amorphous InGaZnO4 of low density (5.53 g/cm³), O atom (bonded to 4 In at 2.08 to 2.34 Å), defect-free, quenched sample 1 by HSE06 on r2SCAN geometries (remark: such values missed their lab check; a learned potential made the glass) => quadrupole coupling C_Q of ¹⁷O 2.58 MHz
methylated a-SiO2 representing SiOCH, with surface densities of 2.8 nm⁻² for Si-CH3 and 1.4 nm⁻² for OH, reaction OH* + Hacac → acac* + H2O (Hacac = acetylacetone (enol)), A = 1.45 nm² per cell by rev-vdW-DF2//r2SCAN+rVV10 (remark: not checked against measurements; one patch of a glass that a learned potential made; the slab may have a lower form) => reaction energy (from the separated reactants to the adsorbed products) 0.27 eV, reaction energy (from the separated reactants to the separated products) 0.36 eV, desorption energy of the gaseous product 0.08 eV